{"formula": "gamma-CuBr", "sg": "F-43m", "case": "(110) surface, 12.1 Å film", "xc": "revPBE", "calculated energy gap [eV]": 1.6, "experiment": "bulk CuBr (cubic, F-43m): band gap 2.94 eV (300 K, direct)"}